| Compound | Symmetry | Case | Theory | avg. NN distance rNN [Å] | Vertical distance between the top and bottom atoms [Å] | Average spacing between neighboring layers [Å] |
|---|---|---|---|---|---|---|
| InGaSe₂ | Pmma, no. 51 | atomically thin sheet, 2-layer-thick film | HSE06+D3 | 2.512 | 13.73 | 8.478 |